DFT results

| formula | system | functional | remark | energy required to break the bond at T = 0 K [eV] |
|---|---|---|---|---|
| gas-phase dissociation Si(OMe)3(O2CH) → Si(OMe)3 + O2CH | - | B2GP-PLYP-D3(BJ)//ωB97X-D3(BJ) | not checked against measurements | 5.63 |
| gas-phase HfH3Cl fragmenting into HfH2Cl and atomic hydrogen | - | B2GP-PLYP-D3(BJ)//ωB97X-D3(BJ) | not checked against measurements | 3.27 |
| the gas-phase dissociation SnMe3(SiH3) → SnMe3 + SiH3 | - | ωB97M-V//ωB97X-D3(BJ) | not checked against measurements | 2.89 |
| the gas-phase dissociation SbOF → SbF + O | - | CCSD(T)//ωB97X-D3(BJ) | not checked against measurements | 4.78 |
| scission of a free N2H2 molecule yielding two separate NH fragments | parent molecule: diazene | r²SCAN-D4//ωB97X-D3(BJ) | not checked against measurements | 4.91 |
| WO(NH2)2 → WO(NH2) + NH2 (gas phase) | - | B2GP-PLYP-D3(BJ)//ωB97X-D3(BJ) | not checked against measurements | 4.73 |
| the gas-phase dissociation MoMeCl5 → MoMeCl4 + Cl | - | PBE0-D3(BJ)//ωB97X-D3(BJ) | not checked against measurements | 1.29 |
| gas-phase dissociation Ta(SiMe3)F4 → Ta(SiMe3)F3 + F | - | r²SCAN-D4//ωB97X-D3(BJ) | not checked against measurements | 6.21 |
| gas-phase AlH2(CF3) fragmenting into AlH(CF3) and atomic hydrogen | - | ωB97M-V//ωB97X-D3(BJ) | not checked against measurements | 3.63 |
| Ni(NH2)2 → Ni(NH2) + NH2 (gas phase) | - | PBE0-D3(BJ)//ωB97X-D3(BJ) | not checked against measurements | 3.33 |
| gas-phase dissociation ZnEtF → ZnF + C2H5 | - | B2GP-PLYP-D3(BJ)//ωB97X-D3(BJ) | not checked against measurements | 2.94 |
| the gas-phase dissociation LaI2 → LaI + I | - | B2GP-PLYP-D3(BJ)//ωB97X-D3(BJ) | not checked against measurements; includes a large, rough spin-orbit shift; a ground state's spin is unsure | 3.97 |
| gas-phase dissociation Se(OH)(OMe) → Se(OMe) + OH | - | CCSD(T)//ωB97X-D3(BJ) | not checked against measurements | 2.90 |
| the gas-phase dissociation IrCp(NCMe) → Ir(NCMe) + Cp | NCMe: acetonitrile | ωB97M-V//ωB97X-D3(BJ) | not checked against measurements | 3.44 |
| gas-phase HNSi fragmenting into SiN and atomic hydrogen | parent molecule: iminosilylene | PBE0-D3(BJ)//ωB97X-D3(BJ) | not checked against measurements | 5.32 |
| gas-phase dissociation SnEtCl2 → SnEtCl + Cl | - | PBE0-D3(BJ)//ωB97X-D3(BJ) | not checked against measurements | 2.71 |
| gas-phase dissociation MoCpH(CO) → MoH(CO) + Cp | - | ωB97M-V//ωB97X-D3(BJ) | not checked against measurements | 3.96 |
| CF3NF2 → CF3 + NF2 (gas phase) | parent molecule: pentafluoromethylamine | B2GP-PLYP-D3(BJ)//ωB97X-D3(BJ) | not checked against measurements | 2.54 |
| the gas-phase dissociation WO2(OMe) → WO(OMe) + O | - | r²SCAN-D4//ωB97X-D3(BJ) | not checked against measurements | 7.44 |
| AlCl2(OH) → AlCl2 + OH (gas phase) | - | ωB97M-V//ωB97X-D3(BJ) | not checked against measurements | 5.46 |
| Si5H12 → Si(SiH3)3 + SiH3 (gas phase) | - | B2GP-PLYP-D3(BJ)//ωB97X-D3(BJ) | not checked against measurements | 3.10 |
| W(CO)3(PH3) → W(CO)2(PH3) + CO (gas phase) | - | PBE0-D3(BJ)//ωB97X-D3(BJ) | not checked against measurements | 2.54 |
| the gas-phase dissociation Hf(NH2)2(NMe2)2 → Hf(NH2)(NMe2)2 + NH2 | - | PBE0-D3(BJ)//ωB97X-D3(BJ) | not checked against measurements | 4.42 |
| gas-phase ZrCl2(OH)2 fragmenting into ZrCl(OH)2 and atomic chlorine | - | PBE0-D3(BJ)//ωB97X-D3(BJ) | not checked against measurements | 5.01 |